cubic Ca3GeO5 in P-43m, biaxial ε∥ = -0.5%, (001) plane by vdW-DF2 -> elastic strain energy 0.205 meV atom⁻¹, mean in-plane normal stress in the tension-positive convention -0.400 GPa
Au2Pb in Fd-3m, -0.5% biaxial strain in the (001) plane by r²SCAN -> elastic strain energy 0.411 meV atom⁻¹, mean in-plane normal stress in the tension-positive convention -0.600 GPa
tetragonal PdPt5Ta4 in P4/mmm, uniaxial strain ∥ [100]: +4.5%, transverse dimensions constant by r²SCAN (remark: doubtful) -> elastic strain energy 34.59 meV atom⁻¹
polar orthorhombic ZrO2, biaxial ε∥ = -3%, (010) plane by rigid-ion Morse (force field) -> elastic strain energy 36.53 meV atom⁻¹, mean in-plane normal stress in the tension-positive convention -17.61 GPa
trigonal BiIn4 in P-3m1, +2.4% [0001]/[11-20] shear strain by MACE-MPA-0 (machine-learned potential) -> elastic strain energy 0.172 meV atom⁻¹, shearing stress (τ) 0.076 GPa
hexagonal AlTi3 in P63/mmc, biaxial ε∥ = -1%, (11-20) plane by r²SCAN+D3(BJ)-ATM -> elastic strain energy 2.310 meV atom⁻¹, mean in-plane normal stress in the tension-positive convention -2.365 GPa
monoclinic Al2GaInP2SbAs in Cm, biaxial ε∥ = -1%, (010) plane by PET-OMat-S+D3(BJ) (machine-learned potential) -> elastic strain energy 1.749 meV atom⁻¹, mean in-plane normal stress in the tension-positive convention -1.155 GPa
tetragonal Zn4Pt5Co in P4/mmm, biaxial ε∥ = +1%, (001) plane by SevenNet-0 (machine-learned potential) -> elastic strain energy 1.189 meV atom⁻¹, mean in-plane normal stress in the tension-positive convention 1.236 GPa
HfTiO4 in P-421m, -1.6% biaxial strain in the (001) plane by PBEsol -> elastic strain energy 7.320 meV atom⁻¹, mean in-plane normal stress in the tension-positive convention -6.264 GPa
tetragonal Sc5PSe4 in I4/m, under uniaxial strain of -0.8% in the [100] direction by MACE-MPA-0 (machine-learned potential) -> elastic strain energy 0.513 meV atom⁻¹, stress along the uniaxial loading direction (positive for tension) -1.025 GPa
monoclinic Hf3S5Se in Cm, +0.75% [010]/[100] shear strain by PET-MAD-S 1.6+D3(BJ) (machine-learned potential) -> elastic strain energy 0.086 meV atom⁻¹, shearing stress (τ) 0.156 GPa
cubic PdPtFe4 in F-43m, under uniaxial strain of +2% in the [001] direction by MACE-MPA-0 (machine-learned potential) -> elastic strain energy 2.772 meV atom⁻¹, stress along the uniaxial loading direction (positive for tension) 3.355 GPa
Sr2MgNbO6 in C2/m, -1.5% biaxial strain in the (001) plane by PET-OMat-S (machine-learned potential) -> elastic strain energy 3.797 meV atom⁻¹, mean in-plane normal stress in the tension-positive convention -3.038 GPa
trigonal MgPb5Se3Te3 in P3m1, biaxial ε∥ = -1.5%, (11-20) plane by PBEsol -> elastic strain energy 3.768 meV atom⁻¹, mean in-plane normal stress in the tension-positive convention -1.349 GPa
orthorhombic Ti4Bi2NaCsO12 in Amm2, biaxial ε∥ = -1%, (001) plane by MACE-MPA-0 (machine-learned potential) -> elastic strain energy 1.654 meV atom⁻¹, mean in-plane normal stress in the tension-positive convention -1.818 GPa
tetragonal Ti2FeSi2 in P4/mbm, +1.5% biaxial strain parallel to (100), zero out-of-plane strain by r²SCAN (remark: doubtful) -> elastic strain energy 5.973 meV atom⁻¹, mean in-plane normal stress in the tension-positive convention 4.905 GPa
epsilon-Bi2O3 in Pccn, -3.6% biaxial strain in the (001) plane, other dimensions held by CHGNet 0.3.0 (machine-learned potential) (remark: doubtful: it relaxed to a cell whose proportions differ from the given one's by over 8%) -> elastic strain energy 10.18 meV atom⁻¹, mean in-plane normal stress in the tension-positive convention -2.312 GPa
IrSn4 in Ccce, -1.2% biaxial strain in the (010) plane by r²SCAN -> elastic strain energy 3.399 meV atom⁻¹, mean in-plane normal stress in the tension-positive convention -1.979 GPa
Cu4O3 in I41/amd, +1.5% uniaxial strain along [100] by MACE-MPA-0 (machine-learned potential) -> elastic strain energy 0.743 meV atom⁻¹, stress along the uniaxial loading direction (positive for tension) 1.294 GPa
Ni2AgCu2Al5 in C2/m, +2.4% biaxial strain in the (010) plane, other dimensions held by r²SCAN (remark: doubtful) -> elastic strain energy 13.76 meV atom⁻¹
Pd5Ag in C2/m, +2% biaxial strain in the (001) plane, other dimensions held by PET-OMat-S (machine-learned potential) -> elastic strain energy 12.54 meV atom⁻¹, mean in-plane normal stress in the tension-positive convention 5.902 GPa
orthorhombic Sn4Se3Te in Cmmm, +2.4% biaxial strain parallel to (010), zero out-of-plane strain by mBEEF -> elastic strain energy 12.17 meV atom⁻¹, mean in-plane normal stress in the tension-positive convention 2.935 GPa
trigonal ThNa2Sb2 in P-3m1, +2.25% [1-100]/[11-20] shear strain by PBEsol -> elastic strain energy 1.111 meV atom⁻¹, shearing stress (τ) 0.512 GPa
monoclinic Al3GaAs2P2 in Pm, under uniaxial strain of -1.5% in the [010] direction by r²SCAN -> elastic strain energy 1.992 meV atom⁻¹, stress along the uniaxial loading direction (positive for tension) -1.988 GPa
4H-Ag in P63/mmc, -3% uniaxial strain along [0001] by SCC-DFTB (tight binding) (remark: doubtful: the k-mesh, or the interpolation on it, may be too coarse) -> elastic strain energy 4.102 meV atom⁻¹, stress along the uniaxial loading direction (positive for tension) -1.788 GPa
MoCr5AlGa in Pmm2, -1.2% biaxial strain in the (001) plane by PET-MAD-S 1.6 (machine-learned potential) -> elastic strain energy 4.946 meV atom⁻¹, mean in-plane normal stress in the tension-positive convention -5.403 GPa
tetragonal Al5RhZr in P4/mmm, biaxial ε∥ = -1.6%, (100) plane by SevenNet-l3i5 (machine-learned potential) -> elastic strain energy 5.442 meV atom⁻¹, mean in-plane normal stress in the tension-positive convention -3.214 GPa
ZrTi2MoN4 in R3m, -1.5% biaxial strain in the (0001) plane, other dimensions held by r²SCAN -> elastic strain energy 10.19 meV atom⁻¹, mean in-plane normal stress in the tension-positive convention -10.39 GPa
rhombohedral GeSb2Te4 in R3m, uniaxial strain ∥ [11-20]: +2.4%, transverse dimensions constant by rev-vdW-DF2 -> elastic strain energy 3.493 meV atom⁻¹, stress along the uniaxial loading direction (positive for tension) 1.461 GPa
TiCuB in P-3m1, -1.5% biaxial strain in the (0001) plane by PET-MAD-S 1.6 (machine-learned potential) -> elastic strain energy 4.802 meV atom⁻¹, mean in-plane normal stress in the tension-positive convention -4.592 GPa
Ru2Ge3 in R-3c, -0.5% biaxial strain in the (10-10) plane by PBEsol -> elastic strain energy 0.727 meV atom⁻¹, mean in-plane normal stress in the tension-positive convention -1.283 GPa
monoclinic ZnHg2Cd2Se3S2 in Cm, +2% biaxial strain parallel to (100), zero out-of-plane strain by r²SCAN -> elastic strain energy 7.504 meV atom⁻¹, mean in-plane normal stress in the tension-positive convention 2.335 GPa